Calculated properties

compound  case  method  remark  transition-state energy of an earlier step on adsorption (relative to the separated reactants) [eV]
non-crystalline Al2O3 with 7.2 surface OH groups per square nanometer  reaction O-H* + SiCl4 → O-SiCl3* + HCl, 1.11 nm² cell  optB88-vdW//r2SCAN+rVV10  r2SCAN+rVV10 missed its lab check on barriers; a lower path may exist; an adduct forms first, over the path's highest saddle; one patch of a glass that a learned potential made; the slab has a lower form  -0.55